DFT results

Li2CdNiF6 [R3]; r2SCAN+U; nearest neighbours (Li–F): 1.91 Å; nearest neighbours (Ni–F): 2.01 Å; nearest neighbours (Cd–F): 2.18 Å